- bare Pt(111), one impact of a neutral 6.8 eV Xe atom, incident at 45° from the normal, on a line that passes 1.40 Å from Pt at the top and 1.12 Å from Pt at the top, slab at 0 K: r2SCAN molecular dynamics (remark: one trajectory, not a mean) deepest penetration of the xenon projectile beneath the uppermost slab atom (negative if it stays above that atom) -1.76 Å, r$_{min}$(projectile–Pt) over the trajectory 2.28 Å, highest single-atom platinum recoil energy in the target 0.90 eV